DFT results

| Formula | System | Method | Remark | Adsorption energy (negative if bound) [eV] |
|---|---|---|---|---|
| CO adsorbate on a fluorinated anatase TiO2(101) slab with 5.2 nm⁻² terminal F and 5.2 nm⁻² bridging F | molecular adsorption, coverage 0.86 nm⁻² | ωB97M-V//r2SCAN+rVV10 | not checked against measurements | -0.15 |